First-principles data

formula	space group	system	method	cleavage energy [J/m²]
ZrSnTe4	P2/m	sheet, 1 layer	PBE+D3(BJ)	0.46
2H-SnS2	-	freestanding sheet, 1-layer-thick film	r2SCAN+D3(BJ)	0.28
BiSbTe3	R3m	sheet, 1 layer	SevenNet-0+D3(BJ) (machine-learned potential)	0.43
SnCuO2	P4mm, tetragonal	freestanding sheet, 3-layer slab	LDA	0.47